Computed values

formula; space group; system; theory; remark; result
BiIn3S6; P21/m; -; DFT-r2SCAN; -; "a 10.80 Å; b 3.890 Å; cell length c 12.63 Å; theoretical density 5.148 g cm⁻³; mean NN distance 2.548 Å; conventional unit cell angle β 115.0 deg"
BaPdAs; P-6m2; (11-20) surface, 4.3 Å film; HISS; -; WF 3.9 eV
GaNi9V2; #123; Hg_Ga, 1 out of 4; GAM; doubtful; M_tot per cell 2.151 μ_B
Cu2S5Sb2; -; Ti_Sb in a sheet, 1 out of 8; DFT-PBEsol; -; WF 5.8 eV
Zr2InN; P21/m; -; DFT-r2SCAN; -; mean density of states in a window of roughly ±0.4 eV centred on EF 0.507 states/eV per atom
Cr2FeGaN; #123; Cr_Fe (q = 0), 30-site supercell; WC; -; "mean density of states in a window of roughly ±0.4 eV centred on EF 1.018 states/eV per atom; near-EF spin polarization -5.61 %; M_tot per cell 24.68 μ_B; largest local magnetic moment (spin contribution) 2.427 μ_B"
Ba3Sr(001) surface; #63; slab thickness = 6.8 Å; r2SCAN+SOC; -; WF 2.4 eV
CoV7; #229; -; DFT-HSE06; -; mean density of states in a window of roughly ±0.4 eV centred on EF 0.914 states/eV per atom
CdCl2; #166; -; GLLB-SC; -; electron effective mass 0.43 m₀
Sb2SnZn; #122; Cr_Sn, 1 out of 8; DFT-HSE06; doubtful: the moment doesn't fit the electron count, so bands are partly filled on this k-mesh; "calculated energy separation between the highest filled and lowest empty states 0.000 eV; M_tot per cell 3 μ_B; largest local magnetic moment (spin contribution) 3.730 μ_B"
HfNbRh6; #187; Ru_Rh (site 2 of 2), 1 out of 18; DFT (LDA); -; mean density of states in a window of roughly ±0.4 eV centred on EF 0.875 states/eV per atom
FeN4; P-1; (110) surface, 5.3 Å film; DFT-PBEsol; -; "mean density of states in a window of roughly ±0.2 eV centred on EF 0.415 states/eV per atom; largest local magnetic moment (spin contribution) 0.000 μ_B; near-EF spin polarization -53.94 %"
AsBi3Sc8Te4; #166; Bi_Te (q = 0) (site 1 of 2), 32-site supercell; DFT-r2SCAN; -; mean density of states in a window of roughly ±0.4 eV centred on EF 0.514 states/eV per atom
Sc5Ga2Sn; Fmmm; neutral Sn vacancy, 32-atom cell, from the pure elements; DFT-HSE06; doubtful: it includes the strain energy of another functional's geometry; defect formation energy 3.8 eV
Cu4GaTe5(11-20) surface; #160; slab thickness = 8.3 Å; DFT-PBEsol; -; E_surf 0.4 J/m^2
Al6CoGa2(10-10) surface; #189; slab thickness = 5.9 Å; DFT-r2SCAN; -; WF 4.4 eV